Calculated properties

compound	system	method	remark	result
decomposition of adsorbed Al(CH3)2F to adsorbed Al(CH3)F and adsorbed CH3 on Al/Rh-terminated RhAl(110)	-	optB88-vdW//rev-vdW-DF2	the same calculation in rev-vdW-DF2 missed its lab check	activation energy from the adsorbed reactant 0.06 eV; E_a,app (from the gas-phase reactant) -1.62 eV
reaction (Cp)* → cyclo[CCHCHCHCH]* + H* on Rh(111) precovered with 4.0 CO per nm²	in-plane cell area 1.01 nm²	optB88-vdW//rev-vdW-DF2	the same calculation in rev-vdW-DF2 missed its lab check on clean surfaces' barriers	activation energy from the adsorbed reactant 1.29 eV; reverse activation barrier from the separately adsorbed products 0.39 eV; E_TS(covered) − E_TS(clean), both relative to the gas phase -0.21 eV
surface reaction SiFI3* → SiFI2* + I* on the Ni-terminated δ-Ni2Si(100) surface (axes b < a < c)	-	optB88-vdW//rev-vdW-DF2	the same calculation in rev-vdW-DF2 missed its lab check	activation energy from the adsorbed reactant 0.11 eV; E_a,app (from the gas-phase reactant) -1.72 eV
the reaction W((CH3)3CN)2(N(CH3)2)* → W((CH3)3CN)2* + N(CH3)2* on Si-terminated tetragonal WSi2(112)	-	optB88-vdW//rev-vdW-DF2	the same calculation in rev-vdW-DF2 missed its lab check; the barrier may be too low, as DFT didn't follow the whole path	activation energy from the adsorbed reactant 0.31 eV
reaction Me-amd* → CH3NC(CH2)NCH3* + H* on Ru(10-11)	Me-amd: N,N'-dimethylacetamidinate	rev-vdW-DF2	this method missed its lab check	activation energy from the adsorbed reactant 0.63 eV
dissociation of adsorbed HCO into adsorbed CO and H on Ni(111)	-	r2SCAN+rVV10//rev-vdW-DF2	the same calculation in rev-vdW-DF2 missed its lab check	activation energy from the adsorbed reactant 0.16 eV
fragmentation Ta(HI)NI3(a) → TaNI3(a) + HI(a) on (10-11)-oriented ε-TaN with nitrogen termination	-	RPBE//rev-vdW-DF2	the path may rise further; only an estimate, as no saddle converged	activation energy from the adsorbed reactant 0.00 eV
reaction Ti(N(CH3)2)2(HCl)(NH)* → Ti(N(CH3)2)2(NH)* + HCl* on N/Ti-terminated TiN(100)	-	r2SCAN+rVV10//rev-vdW-DF2	the same calculation in rev-vdW-DF2 missed its lab check; only an estimate, as no saddle converged; a reactant or product has no intact minimum; further bonds break past the saddle	activation energy from the adsorbed reactant 0.30 eV
CHCHCHCHCCH* → CHCHCHCCH* + CH* on Al-terminated θ-CuAl2(001)	-	rev-vdW-DF2	this method missed its lab check; the surface itself rearranges	activation energy from the adsorbed reactant 1.22 eV
the reaction Ir(CH2CHCH2)(CO)* → Ir(CO)* + CH2CHCH2* on Ir(111)	-	RPBE//rev-vdW-DF2	-	activation energy from the adsorbed reactant 0.92 eV
the reaction SiClN(CH3)2* → SiN(CH3)2* + Cl* on Si-terminated C49-TiSi2(021) (axes a < c < b)	-	r2SCAN+rVV10//rev-vdW-DF2	the same calculation in rev-vdW-DF2 missed its lab check	activation energy from the adsorbed reactant 0.68 eV
scission of surface-bound P2 to 2 surface-bound P atoms on the Al/Co termination of CoAl(110)	-	rev-vdW-DF2	this method missed its lab check; the saddle has no imaginary mode on a rigid slab	activation energy from the adsorbed reactant 0.17 eV
the reaction SiI2CH3* → CH3* + SiI2* on Si-terminated TiSi(210) (axes b < c < a)	-	RPBE//rev-vdW-DF2	further bonds break past the saddle	activation energy from the adsorbed reactant 2.07 eV
surface reaction Mo(CO)6(ads) → Mo(CO)5(ads) + CO(ads) on Mo(110) at an initial CO coverage of 4.6 nm⁻²	in-plane cell area 1.75 nm²	RPBE//rev-vdW-DF2	the barrier may be too high, as the path starts above the reactants' lowest state	activation energy from the adsorbed reactant 0.34 eV; E_a,app (from the gas-phase reactant) -1.61 eV; E_TS(covered) − E_TS(clean), both relative to the gas phase 0.53 eV
SiHCl3_ads → SiCl3_ads + H_ads on silicon-terminated Mo5Si3(110)	-	optB88-vdW//rev-vdW-DF2	the same calculation in rev-vdW-DF2 missed its lab check; the saddle is mainly another motion than the bond's breaking	activation energy from the adsorbed reactant 0.11 eV; E_a,app (from the gas-phase reactant) -0.36 eV
the reaction CH2N* → CH2* + N* on Al/Ir-terminated IrAl(110)	-	r2SCAN+rVV10//rev-vdW-DF2	the same calculation in rev-vdW-DF2 missed its lab check	activation energy from the adsorbed reactant 2.21 eV